Calculated properties

With r2SCAN+rVV10, we obtain for PbTe3 (space group P4/mmm) a shear modulus G of 14 GPa and a modulus of elasticity in tension of 39 GPa.
Calculations on Tc2Co (space group Cmcm) with DFT-r2SCAN yield a shear modulus G of 117 GPa and a modulus of elasticity in tension of 305 GPa.
Calculations on TiZn2Al (space group P4/mmm) with DFT-r2SCAN yield a shear modulus G of 82 GPa and a modulus of elasticity in tension of 198 GPa.
Calculations on Ag4TeSe5 (space group P1) with DFT-r2SCAN yield a shear modulus G of 7 GPa and a modulus of elasticity in tension of 20 GPa.
Calculations on Zr3Si (space group P42/n) with DFT-r2SCAN yield a shear modulus G of 59 GPa and a modulus of elasticity in tension of 151 GPa.
Calculations on K2GeSe3 (space group P-1) with DFT-r2SCAN yield a shear modulus G of 8 GPa and a modulus of elasticity in tension of 20 GPa.
Calculations on triclinic CuWO4 (space group P-1) with r2SCAN+U yield a shear modulus G of 58 GPa and a modulus of elasticity in tension of 151 GPa.
With r2SCAN+U, we obtain for V2F7 (space group C2/c) a shear modulus G of 19 GPa and a modulus of elasticity in tension of 47 GPa.
With DFT-r2SCAN, we obtain for Cd3ZnSe4 (space group P-43m) a shear modulus G of 18 GPa and a modulus of elasticity in tension of 48 GPa.
Calculations on CoNb3Se6 (space group P6_322) with DFT-r2SCAN yield a shear modulus G of 53 GPa and a modulus of elasticity in tension of 129 GPa.
Calculations on Tl2Sn2S5 (space group C2/c) with r2SCAN+rVV10 yield a shear modulus G of 15 GPa and a modulus of elasticity in tension of 40 GPa.
With DFT-r2SCAN, we obtain for CdIn4I6 (space group P4/mnc) a shear modulus G of 8 GPa and a modulus of elasticity in tension of 20 GPa.
With r2SCAN+U, we obtain for CsTiVF6 (space group Imma) a shear modulus G of 23 GPa and a modulus of elasticity in tension of 59 GPa.
With DFT-r2SCAN, we obtain for Ir3Si (space group I4/mcm) a shear modulus G of 121 GPa and a modulus of elasticity in tension of 324 GPa.
Calculations on Sr2AgIn3 (space group P3m1) with DFT-r2SCAN yield a shear modulus G of 23 GPa and a modulus of elasticity in tension of 57 GPa.
Calculations on Li5Sn2 (space group R-3m) with r2SCAN+rVV10 yield a shear modulus G of 27 GPa and a modulus of elasticity in tension of 63 GPa.